{"compound": "wurtzite BP", "space_group": "P63mc", "system": "Si substituting for P, 1 in 18", "method": "PBE+D3(BJ)", "remark": "doubtful: it includes the strain energy of another functional's geometry", "substitution energy [eV]": 1.63}
{"compound": "Ga₂Al₃As₄Sb", "space_group": "R3m, no. 160", "system": "Zn_{Al} (site 1 of 3), 1 of 12 replaced", "method": "PBE+D3(BJ)", "remark": "doubtful: it includes the strain energy of another functional's geometry", "substitution energy [eV]": 0.73}
{"compound": "GeSi₇", "space_group": "R3, no. 146", "system": "Sb_{Ge}, 1 of 4 replaced", "method": "SevenNet-l3i5 (machine-learned potential)", "substitution energy [eV]": 0.31}
{"compound": "NbSSe", "space_group": "P6̄m2, no. 187", "system": "Bi_{Nb} (next to 6 S), 1 of 8 replaced", "method": "r2SCAN", "remark": "doubtful: it includes the strain energy of another functional's geometry", "substitution energy [eV]": 3.99}
{"compound": "tantalum niobium molybdenum phosphide (TaNbMo₂P₄)", "space_group": "Amm2, no. 38", "system": "W_{Mo} (site 1 of 2), 1 of 6 replaced", "method": "MACE-MPA-0 (machine-learned potential)", "substitution energy [eV]": 0.42}
{"compound": "CsCl-type RhAl", "system": "Fe_{Rh}, 1 of 16 replaced", "method": "PBE", "substitution energy [eV]": 1.28}
{"compound": "W₂S₃Te", "space_group": "P3m1, no. 156", "system": "P_{S} (site 3 of 3), 1 of 12 replaced", "method": "LDA", "remark": "doubtful: it includes the strain energy of another functional's geometry", "substitution energy [eV]": 1.51}
{"compound": "Pt₄GeSi", "space_group": "C2/m, no. 12", "system": "Ga_{Si}, 1 of 4 replaced", "method": "PBE", "substitution energy [eV]": 0.63}
{"compound": "bcc In", "system": "Hg_{In}, 1 of 32 replaced", "method": "SevenNet-0 (machine-learned potential)", "substitution energy [eV]": 0.03}
{"compound": "SiO₂", "space_group": "I4₁/amd, no. 141", "system": "Ag_{Si}, 1 of 10 replaced", "method": "SevenNet-0+D3(BJ) (machine-learned potential)", "substitution energy [eV]": 11.53}
{"compound": "InSc2N3", "space_group": "Amm2", "system": "Sn substituting for In (site 1 of 2), 1 in 4", "method": "WC", "remark": "doubtful: it includes the strain energy of another functional's geometry", "substitution energy [eV]": 0.88}
{"compound": "fcc Al", "system": "Si_{Al}, 1 of 27 replaced", "method": "r2SCAN", "remark": "doubtful", "substitution energy [eV]": 0.71}
{"compound": "MoAl5", "space_group": "C2/c", "system": "Pb substituting for Al (next to 10 Al and 2 Mo), 1 in 30", "method": "r²SCAN+SOC", "remark": "doubtful: it includes the strain energy of another functional's geometry", "substitution energy [eV]": 2.67}
{"compound": "beryllium mercury zinc telluride (BeHgZn₂Te₄)", "space_group": "Pmm2, no. 25", "system": "Sb_{Te} (next to 2 Be and 2 Hg), 1 of 16 replaced", "method": "PBEsol", "substitution energy [eV]": 0.96}
{"compound": "GeSi₅N₈", "space_group": "Pm, no. 6", "system": "Ga_{Si} (site 4 of 5), 1 of 10 replaced", "method": "SevenNet-l3i5+D3(BJ) (machine-learned potential)", "substitution energy [eV]": 3.75}
{"compound": "alpha-CuInSe₂", "system": "Zn_{In}, 1 of 8 replaced", "method": "PET-OMat-S (machine-learned potential)", "substitution energy [eV]": -0.09}
{"compound": "WP2", "space_group": "Cmc21", "system": "S substituting for P (4-fold site), 1 in 24", "method": "MACE-MPA-0 (machine-learned potential)", "substitution energy [eV]": 0.52}
{"compound": "TiMoSi2", "space_group": "Pmm2", "system": "Zn substituting for Si (next to 2 Mo, 6 Si and 4 Ti), 1 in 16", "method": "PBEsol", "remark": "doubtful: it includes the strain energy of another functional's geometry", "substitution energy [eV]": 1.04}
{"compound": "NbWS₃Se", "space_group": "P1, no. 1", "system": "Te_{Se} (next to 2 Nb and 1 W), 1 of 4 replaced", "method": "rev-vdW-DF2", "remark": "doubtful: it includes the strain energy of another functional's geometry", "substitution energy [eV]": 0.76}
{"compound": "thorium rhodium silicide (ThRh₂Si₂)", "space_group": "I4/mmm, no. 139", "system": "Al_{Si}, 1 of 10 replaced", "method": "SevenNet-l3i5 (machine-learned potential)", "substitution energy [eV]": 0.21}
{"compound": "Pt₆GaBi intermetallic", "space_group": "P4/mmm, no. 123", "system": "Zn_{Ga}, 1 of 4 replaced", "method": "PBE", "substitution energy [eV]": 0.12}
{"compound": "aluminum indium nitride (Al₃InN₄)", "space_group": "Pm3̄m, no. 221", "system": "Ti_{In}, 1 of 4 replaced", "method": "PBE", "substitution energy [eV]": -4.25}
{"compound": "Cd2SeTe", "space_group": "R3m", "system": "Sb substituting for Te, 1 in 7", "method": "PBEsol", "remark": "doubtful", "substitution energy [eV]": 1.51}
{"compound": "CLYC (Cs₂LiYCl₆)", "system": "Rb_{Cs}, 1 of 8 replaced", "method": "r²SCAN+SOC", "remark": "doubtful: it includes the strain energy of another functional's geometry", "substitution energy [eV]": 0.22}